r2SCAN+rVV10 predicts that orthorhombic InCdAsTe (Pmn21) has a formation enthalpy of -0.41 eV per atom.
r2SCANh predicts that rhombohedral CaSnS3O12 (R3) has a formation enthalpy of -1.81 eV per atom.
r2SCAN+rVV10 predicts that orthorhombic Na2HI (Cmcm) has a formation enthalpy of -0.84 eV per atom.
HSE06+D3 predicts that trigonal NbSCl (P-3m1) has a formation enthalpy of -1.37 eV per atom.
PBEsol gives ZrIrSi (Pnma) a formation enthalpy of -1.18 eV per atom.
r²SCAN gives triclinic GdNaGe38Se8S32 (P1) a formation enthalpy of -0.28 eV per atom.
r²SCAN predicts that monoclinic VMgO2 (P2/m) has a formation enthalpy of -2.59 eV per atom.
r²SCAN gives orthorhombic Ta3Ru4TiO16 (Pmm2) a formation enthalpy of -2.22 eV per atom.
r²SCAN gives monoclinic Sc2BaO (Pm) a formation enthalpy of -1.53 eV per atom.
r²SCAN predicts that monoclinic MoRbS2 (P21/m) has a formation enthalpy of -0.98 eV per atom.
HSE06 predicts that cubic YNaCs2H6 (Fm-3m) has a formation enthalpy of -0.33 eV per atom.
r²SCAN gives hexagonal V17ErB36 (P6/mmm) a formation enthalpy of -0.75 eV per atom.
r2SCANh gives rhombohedral Ti13Zn6O32 (R3) a formation enthalpy of -2.95 eV per atom.
As measured, MgO (Fm-3m) has a formation enthalpy of -601.6 kJ/mol. r2SCAN+U predicts that B8 magnesium oxide has a formation enthalpy of -2.89 eV per atom.
r²SCAN gives Ta3Co2Hg2 (I4/mmm) a formation enthalpy of 0.05 eV per atom.
r2SCAN+rVV10 gives tetragonal Bi2SnIn4Te (P4mm) a formation enthalpy of -0.05 eV per atom.
r²SCAN predicts that cubic Os3Th4 (I-43d) has a formation enthalpy of -0.30 eV per atom.
r²SCAN gives CoScO3 (Pnma) a formation enthalpy of -2.56 eV per atom.
r²SCAN predicts that hexagonal Ni12Nd2As7 (P-6) has a formation enthalpy of -0.55 eV per atom.
r²SCAN predicts that orthorhombic Mn7Si2B6 (Pmmn) has a formation enthalpy of -0.39 eV per atom.
HSE06 predicts that erbium titanate pyrochlore has a formation enthalpy of -3.52 eV per atom.
r²SCAN gives cubic OsNbAs (F-43m) a formation enthalpy of -0.42 eV per atom.
HSE06+D3 predicts that monoclinic GeSi11C12 (Pm) has a formation enthalpy of -0.29 eV per atom.
r²SCAN gives rhombohedral Zr20Y17N40 (R3m) a formation enthalpy of -1.90 eV per atom.
r²SCAN predicts that Ta14Nb4W6GeS3 (P4mm) has a formation enthalpy of -0.30 eV per atom.
r²SCAN gives LaMg2Ru (Cmcm) a formation enthalpy of -0.19 eV per atom.
Measurements on CuSeO4 (phase not stated) find a formation enthalpy of -114.36 kcal/mol (298 K). r2SCAN+U+rVV10 gives orthorhombic copper selenate (CuSeO4) (Pnma) a formation enthalpy of -0.79 eV per atom.
r²SCAN predicts that LiCoH3 (Pm-3m) has a formation enthalpy of -0.24 eV per atom.
r²SCAN predicts that Hf4C2N (C2/m) has a formation enthalpy of -1.16 eV per atom.
r²SCAN predicts that orthorhombic MnTh3Si5 (Imma) has a formation enthalpy of -0.66 eV per atom.
r²SCAN predicts that Li2Pt8Cu5 (P2/m) has a formation enthalpy of -0.29 eV per atom.
r2SCAN+rVV10 predicts that K6In2NHS5 (P1) (no spin) has a formation enthalpy of -1.05 eV per atom.